DFT results

With MACE-MPA-0 (machine-learned potential), we obtain for MnFe3 in Pm-3m (+1.5% biaxial strain in the (001) plane) a minimum optical phonon frequency ω_min at the Γ point (imaginary modes negative) of 131.6 1/cm. Calculations on orthorhombic TlInAsI in Fmmm with PET-OMat-S (machine-learned potential) yield a minimum optical phonon frequency ω_min at the Γ point (imaginary modes negative) of -26.89 1/cm. Calculations on hexagonal BNbC2 in P63mc with PET-OMat-S (machine-learned potential) yield a minimum optical phonon frequency ω_min at the Γ point (imaginary modes negative) of -128.2 1/cm. With DFT-PBEsol, we obtain for tetragonal Mg3SeTe2 in I-4m2 a minimum optical phonon frequency ω_min at the Γ point (imaginary modes negative) of 45.79 1/cm, an orientationally averaged electronic relative permittivity εr,∞ of 5.397, a n_avg (long-wavelength limit, mean over directions) of 2.323 and a refractive index difference ne − no of 0.004. With DFT-PBE, we obtain for tetragonal hafnium dioxide (HfO2) in P42/nmc (shear strain of +4.5% between the [100] and [001] directions) (remark: doubtful) a minimum optical phonon frequency ω_min at the Γ point (imaginary modes negative) of 55.39 1/cm. Calculations on an atomically thin sheet of indium(II) telluride (InTe) with r2SCAN+D4+SOC yield a minimum optical phonon frequency ω_min at the Γ point (imaginary modes negative) of 32.50 1/cm. With DFT-PBEsol, we obtain for a sheet of RhO2 (+1% biaxial strain in its plane) a minimum optical phonon frequency ω_min at the Γ point (imaginary modes negative) of 452.0 1/cm. With PET-OMAD-S (machine-learned potential), we obtain for alpha-germanium(II) telluride (under biaxial strain of -2.4% in the (10-10) plane) a minimum optical phonon frequency ω_min at the Γ point (imaginary modes negative) of 82.93 1/cm.